DFT results

At the r2SCAN+rVV10 level, a F-for-O substitution (site 2 of 3) in monoclinic Sn5O6 [P2_1/c] (1 in 24) shows a total spin magnetic moment of the cell of 1 μB and a highest spin moment of any atom of 0.067 μB.

According to GGA-PBEsol, a neutral missing Cd atom in trigonal Cd2OsC6N6 [P-31m] (30-atom cell) has a total spin magnetic moment of the cell of 2 μB and a highest spin moment of any atom of 0.351 μB.

According to GGA-PBEsol, an As-for-Se substitution (next to 3 Ba, 1 Ca and 2 Sn) in monoclinic SnCaBa2Se4 [P2/m] (1 in 16) has a total spin magnetic moment of the cell of 1 μB and a highest spin moment of any atom of 0.171 μB.

According to r²SCAN, a Mn-for-In substitution in wolframite-type VInO4 [P2/c] (1 in 4) has a total spin magnetic moment of the cell of 4 μB and a highest spin moment of any atom of 3.414 μB.

According to r²SCAN, a Cu-for-Rh substitution in triclinic Pd13Rh2 [P-1] (1 in 4) (remark: doubtful: a missing or small moment may come from starting with too little spin, or none) has a total spin magnetic moment of the cell of 0.035 μB and a highest spin moment of any atom of 0.022 μB.

According to r2SCAN+D3(BJ)-ATM, W substituting for V in Rb2AgVSe4 [Fddd] (1 in 4) has a total spin magnetic moment of the cell of 1 μB and a highest spin moment of any atom of 1.011 μB.

According to r²SCAN, P substituting for O (site 7 of 8) in Ca2Ru3O8 [P1] (1 in 16) has a total spin magnetic moment of the cell of 7 μB and a highest spin moment of any atom of 1.302 μB.

At the OFR2 level, a Te-for-Cl substitution (site 1 of 3) in monoclinic WCl4 [C2/m] (1 in 24) shows a total spin magnetic moment of the cell of 1 μB and a highest spin moment of any atom of 0.301 μB.

According to GGA-PBEsol, W substituting for Zn in LiNbO3-type ZnSnO3 [R3c] (1 in 8) (remark: doubtful: the moment doesn't fit the electron count, so bands are partly filled on this k-mesh) has a total spin magnetic moment of the cell of 2.433 μB and a highest spin moment of any atom of 1.059 μB.

According to r²SCAN, a P-for-Se substitution in orthorhombic Hf2N2Se [Immm] (1 in 5) has a total spin magnetic moment of the cell of 1 μB and a highest spin moment of any atom of 0.545 μB.

At the HISS level, a neutral K-on-Fr antisite in Fr2KRuF6 [Fm-3m] (30-atom cell) shows a total spin magnetic moment of the cell of 3 μB and a highest spin moment of any atom of 0.755 μB.

According to PBEsol+D3(BJ), a neutral missing La atom in hexagonal LaHBr2 [P6_3/mmc] (32-atom cell) has a total spin magnetic moment of the cell of 1 μB and a highest spin moment of any atom of 0.503 μB.